r²SCAN+rVV10 run on Cu (C2/m) finished: DOS within ~0.4 eV of EF = 0.274 states/eV per atom